{"formula": "ferroelectric orthorhombic hafnia", "case": "As diffusing interstitially, path: the lowest for long-range travel along one line, charge -1", "xc": "DFT-HSE06", "remark": "a rival form or path lies close; not checked against measurements", "migration volume (positive if pressure raises the barrier) [Å³]": -3.3, "slope of the migration barrier with tensile biaxial strain in the (001) plane [meV/%]": 198, "slope of the migration barrier with tensile strain under uniaxial stress along [100] [meV/%]": 32}